compound & space group & system & theory & remark & result \\
\hline
Pt5NiZn4 intermetallic & P4/mmm & - & PET-OMat-S (machine-learned potential) & - & bulk modulus B 178 GPa \\
magnesium hafnium carbide MgHf3C & Pm-3m & - & PET-MAD-S 1.6 (machine-learned potential) & - & bulk modulus B 121 GPa \\
Al6C3N2 & R-3m & uniaxial strain ε = +1% along [1-100] & DFT-PBEsol & - & energy relative to the unstrained structure 0.709 meV/atom; uniaxial stress σ (positive in tension) 2.081 GPa \\
acetic acid (C2H4O2) & Pna21 & - & rVV10 & - & calculated minimum direct band gap 5.029 eV \\
Cu4SiGeTe6 & Cm & - & DFT-HSE06 & - & mean atomic volume 26.7 Å3/atom \\
C34H16 & P21/c & -1.5% biaxial strain in the (001) plane & rVV10 & - & hole effective mass (harmonic mean over directions) 2.391 m₀; energy relative to the unstrained structure 0.243 meV/atom; mean in-plane stress σ∥ (positive = tensile) -0.301 GPa \\
Pu2O2Se & P-3m1 & - & DFT-PBEsol & without LO-TO splitting & highest phonon wavenumber at q = 0 (without LO–TO splitting) 396 cm⁻¹ \\
lead silver zinc phosphide Pb3Ag2Zn2P4 & P-3m1 & - & DFT-HSE06 & - & calculated Eg 0.00 eV \\